{"compound": "hydroxyl-covered (0001) face of alpha-Al2O3 bearing 15.3 bridged OH groups per square nanometre", "system": "surface O atom (bonded to 2 Al, and to Al of the adsorbate; accepting an H bond from O; 0.1 Å above the adsorbate-free surface's top heavy atom) beside the adsorbed product of the step O-SiMe3* + Al2Me6 → O-Al2Me5* + SiMe4 (earlier: SiMe3(NMe2) binds at O-H and loses NMe2 as HNMe2), adsorption density 0.73 nm⁻²", "method": "PBEsol ΔSCF on r²SCAN+rVV10 geometries", "remark": "its lab check passed, but had no case like this; the product may have lower forms", "core-level O 1s binding energy (from the vacuum level of the adsorbate-free surface, calibrated to one measured line) [eV]": 534.20, "core-level O 1s binding-energy shift (relative to the substrate's own line) [eV]": -0.14}
{"compound": "surface-fluorinated rutile SnO2(110) (4.7 F_t and 4.7 F_br per nm²)", "system": "surface O atom (bonded to 3 Sn; 2.0 Å below the surface's top heavy atom; one of 12 alike)", "method": "HSE06 ΔSCF on r²SCAN+rVV10 geometries", "remark": "its lab check passed, but had no case like this", "core-level O 1s binding energy (from the vacuum level, calibrated to one measured line) [eV]": 538.82, "core-level O 1s binding-energy shift (relative to the substrate's own line) [eV]": 0.07}
{"compound": "OH/H-terminated Si(100)-(2×1) (one of each per dimer, all OH on the same side of the dimer row)", "system": "surface O atom (bonded to Si, and to Mo of the adsorbate; level with the adsorbate-free surface's top heavy atom; one of 2 alike) beside the adsorbed product of the step O-H* + O-MoO2Cl* → (O)2MoO2* + HCl (earlier: MoO2Cl2 binds at O-H and loses Cl as HCl), adsorption density 0.85 nm⁻²", "method": "HSE06 ΔSCF on r²SCAN+rVV10 geometries", "remark": "its lab check passed, but had no case like this; the product may have lower forms; less sure, as electrons probably drifted into a level that the hole pulls down", "core-level O 1s binding energy (from the vacuum level of the adsorbate-free surface, calibrated to one measured line) [eV]": 535.78}
{"compound": "bare RuAl(110)", "system": "O atom (in O3Ru; bonded to Ru, and to Al and Ru of the surface) of reacted RuO4 (split into O2Ru (on Al and Ru) and 2 × O (on Al and Ru)), coverage 1.00 per nm²", "method": "RPBE ΔSCF on r²SCAN+rVV10 geometries", "remark": "its lab check passed, but had no case like this; other products may be lower", "core-level O 1s binding energy (from the Fermi level, calibrated to one measured line) [eV]": 530.04}
{"compound": "bare β-Si3N4(0001)", "system": "O atom (in C2H5O; bonded to C, and to Si of the surface) of reacted EtOH (split into C2H5O (on Si) and H (on N)), coverage 0.67 per nm²", "method": "PBEsol ΔSCF on r²SCAN+rVV10 geometries", "remark": "its lab check passed, but had no case like this; the surface is metastable, as it has a lower form; other products may be lower", "core-level O 1s binding energy (from the vacuum level of the adsorbate-free surface, calibrated to one measured line) [eV]": 537.23}
{"compound": "hydroxyl-terminated wurtzite ZnO(0001) with bridging OH at a surface density of 5.6 nm⁻²", "system": "surface O atom (bonded to H and 2 Zn; accepting an H bond from O; 0.2 Å above the adsorbate-free surface's top heavy atom) beside reacted EtSH (split into C2H5S (on Zn) and H (on O)), adsorption density 0.92 nm⁻²", "method": "PBEsol ΔSCF on r²SCAN+rVV10 geometries", "remark": "its lab check passed, but had no case like this; the slab has an unscreened polarization field; the slab's own field lowers the top's lines by roughly 0.2 eV against the substrate's; other products may be lower", "core-level O 1s binding energy (from the vacuum level of the adsorbate-free surface, calibrated to one measured line) [eV]": 534.86, "core-level O 1s binding-energy shift (relative to the substrate's own line) [eV]": 1.33}
{"compound": "amorphous InGaZnO4 with 6.9 OH per nm²", "system": "surface O atom (bonded to Ga, and to Si of the adsorbate; 0.4 Å below the adsorbate-free surface's top heavy atom; one of 2 alike) beside the adsorbed product of the step O-H* + O-SiHCl2* → (O)2SiHCl* + HCl (earlier: SiHCl3 binds at O-H and loses Cl as HCl), coverage 0.86 per nm²", "method": "r²SCAN ΔSCF on r²SCAN+rVV10 geometries", "remark": "its lab check passed, but had no case like this; one small patch, and a learned potential made the glass; the surface is metastable, as it has a lower form; the product may have lower forms", "core-level O 1s binding energy (from the vacuum level of the adsorbate-free surface, calibrated to one measured line) [eV]": 535.99, "core-level O 1s binding-energy shift (relative to the substrate's own line) [eV]": 1.44, "initial-state part of the O 1s shift (relative to the substrate's own line) [eV]": 0.30, "final-state (screening) part of the O 1s shift (relative to the substrate's own line) [eV]": 1.14}
{"compound": "SiO2(101) (α-cristobalite, single SiOH: 4.9 nm⁻²)", "system": "surface O atom (bonded to Si, and to Ta of the adsorbate; 0.1 Å above the adsorbate-free surface's top heavy atom) beside reacted Ta(NtBu)(NMe2)3 (turned into C10H29N4Ta (with H2 from the slab, on O)), adsorption density 0.61 nm⁻²", "method": "PBEsol ΔSCF on r²SCAN+rVV10 geometries", "remark": "its lab check passed, but had no case like this; other products may be lower", "core-level O 1s binding energy (from the vacuum level of the adsorbate-free surface, calibrated to one measured line) [eV]": 536.74, "core-level O 1s binding-energy shift (relative to the substrate's own line) [eV]": -1.20}
{"compound": "Ru(0001), with a quarter layer of O in hcp hollows (2×2)", "system": "surface O atom (bonded to Ru, and to Ti of the adsorbate; 0.9 Å above the adsorbate-free surface's top heavy atom) beside reacted TiI4 (split into ITi (on O and Ru) and 3 × I (on Ru)), coverage 0.99 per nm²", "method": "PBEsol ΔSCF on r²SCAN+rVV10 geometries", "remark": "its lab check passed, but had no case like this; other products may be lower", "core-level O 1s binding energy (from the Fermi level, calibrated to one measured line) [eV]": 529.56}
{"compound": "fluorinated monoclinic HfO2(001), with 7.6 bridging F per nm²", "system": "O atom (bonded to H and C, and to Hf of the surface; donating an H bond to O) of intact adsorbed MeOH, coverage 0.95 per nm²", "method": "r²SCAN ΔSCF on r²SCAN+rVV10 geometries", "remark": "its lab check passed, but had no case like this; one of several forms of this termination; the surface is metastable, as it has a lower form", "core-level O 1s binding energy (from the vacuum level of the adsorbate-free surface, calibrated to one measured line) [eV]": 539.39, "core-level O 1s binding-energy shift (relative to the substrate's own line) [eV]": 2.95, "initial-state part of the O 1s shift (relative to the substrate's own line) [eV]": 1.33, "final-state (screening) part of the O 1s shift (relative to the substrate's own line) [eV]": 1.62}
{"compound": "Ir(111) surface with a 1/4 ML (2×2) oxygen overlayer in fcc hollow sites", "system": "surface O atom (bonded to Ir, and to S of the adsorbate; 0.8 Å above the adsorbate-free surface's top heavy atom) beside intact adsorbed SO2, adsorption density 0.98 nm⁻²", "method": "r²SCAN ΔSCF on r²SCAN+rVV10 geometries", "remark": "a bond of the surface opens", "core-level O 1s binding energy (from the Fermi level, calibrated to one measured line) [eV]": 530.41}
{"compound": "bare monoclinic ZrO2(-111)", "system": "surface O atom (bonded to 3 Zr, and to Hf of the adsorbate; 0.3 Å below the adsorbate-free surface's top heavy atom) beside the adsorbed product of the step HfCl3* → HfCl2* + Cl* (earlier: HfCl4 dissociates at its bond to Cl), coverage 0.75 per nm²", "method": "r²SCAN ΔSCF on r²SCAN+rVV10 geometries", "remark": "its lab check passed, but had no case like this; the product may have lower forms", "core-level O 1s binding energy (from the vacuum level of the adsorbate-free surface, calibrated to one measured line) [eV]": 535.58, "core-level O 1s binding-energy shift (relative to the substrate's own line) [eV]": 0.43, "initial-state part of the O 1s shift (relative to the substrate's own line) [eV]": 0.29, "final-state (screening) part of the O 1s shift (relative to the substrate's own line) [eV]": 0.14}
{"compound": "clean Al(111)", "system": "O atom (bonded to C) of intact adsorbed CO, adsorption density 0.91 nm⁻²", "method": "r²SCAN ΔSCF on r²SCAN+rVV10 geometries", "remark": "its lab check passed, but had no case like this", "core-level O 1s binding energy (from the Fermi level, calibrated to one measured line) [eV]": 532.71}
{"compound": "clean W(110)", "system": "O atom (in C5MoO5; bonded to C, and to 2 W of the surface) of the adsorbed product of the step Mo(CO)6 → Mo(CO)5* + CO*, adsorption density 0.88 nm⁻²", "method": "r²SCAN ΔSCF on r²SCAN+rVV10 geometries", "remark": "its lab check passed, but had no case like this; the product may have lower forms", "core-level O 1s binding energy (from the Fermi level, calibrated to one measured line) [eV]": 531.39}
{"compound": "amorphous Hf0.5Zr0.5O2 on amorphous SiO2", "system": "mean line of the regular O atoms inside the amorphous Hf0.5Zr0.5O2 in a stack", "method": "HSE06 ΔSCF", "remark": "one small model of the interface", "core-level O 1s binding energy (from the valence band maximum of amorphous Hf0.5Zr0.5O2, calibrated to one measured line) [eV]": 527.39}
{"compound": "clean Rh(111)", "system": "O atom (in C4MoO4; bonded to C; O-C 1.17 Å) of reacted Mo(CO)6 (split into C4MoO4 (on Rh) and 2 × CO (on Rh)), adsorption density 1.01 nm⁻²", "method": "RPBE ΔSCF on r²SCAN+rVV10 geometries", "remark": "its lab check passed, but had no case like this; other products may be lower", "core-level O 1s binding energy (from the Fermi level, calibrated to one measured line) [eV]": 530.94}
{"compound": "adsorbate-free (111) surface of CoSi2 with Si/Co/Si as its top three atomic layers", "system": "O atom (in CO; bonded to C) of reacted Mo(CO)6 (split into C5MoO5 (on Co and Si) and CO (on Co)), adsorption density 0.91 nm⁻²", "method": "RPBE ΔSCF on r²SCAN+rVV10 geometries", "remark": "its lab check passed, but had no case like this; other products may be lower", "core-level O 1s binding energy (from the Fermi level, calibrated to one measured line) [eV]": 531.90}
{"compound": "gaseous ozone (O3)", "system": "O atom (bonded to O; one of 2 alike), one molecule in free space", "method": "r²SCAN ΔSCF on r²SCAN+rVV10 geometries", "core-level O 1s binding energy (from the vacuum level, calibrated to one measured line) [eV]": 541.75, "core-level O 1s binding-energy shift (relative to O bonded to 2 H in gaseous H2O) [eV]": 1.85, "initial-state part of the O 1s shift (relative to O bonded to 2 H in gaseous H2O) [eV]": 3.17, "final-state (screening) part of the O 1s shift (relative to O bonded to 2 H in gaseous H2O) [eV]": -1.32}
{"compound": "m-HfO2(001) between two TaN(001) contacts", "system": "O atom (bonded to 2 Hf at 1.93 to 2.15 Å and 1 Ta at 2.11 Å; 2.0 Å into the monoclinic HfO2(001) from the electrode's outer plane) in a stack", "method": "r²SCAN ΔSCF", "remark": "atoms' shifts narrowly missed their lab check; one small model of the interface; the stack has a lower, rebuilt form; the oxide's binding energies are probably too high", "core-level O 1s binding energy (from the Fermi level, calibrated to one measured line) [eV]": 531.36}
{"compound": "monoclinic HfO2(010) slab contacted on both sides by TiN(001), with a surplus of 7.5 O atoms nm⁻²", "system": "O atom (bonded to 3 Hf at 2.00 to 2.12 Å; 4.4 Å into the monoclinic HfO2(010) from the electrode's outer plane) in a stack", "method": "LAK ΔSCF on r²SCAN geometries", "remark": "atoms' shifts narrowly missed their lab check; one small model of the interface; the oxide's binding energies are probably too high", "core-level O 1s binding energy (from the Fermi level, calibrated to one measured line) [eV]": 530.35}
{"compound": "W(001)/Hf0.5Zr0.5O2 (orthorhombic)/W(001) + 6.0 O/nm²", "system": "O atom (bonded to 2 Hf at 2.03 to 2.12 Å and 1 Zr at 2.21 Å; 4.6 Å into the orthorhombic Hf0.5Zr0.5O2 from the electrode's outer plane that the polarization points towards) in a stack", "method": "r²SCAN ΔSCF", "remark": "atoms' shifts narrowly missed their lab check; one small model of the interface; the stack has a lower, rebuilt form; the oxide's binding energies are probably too high", "core-level O 1s binding energy (from the Fermi level, calibrated to one measured line) [eV]": 530.43}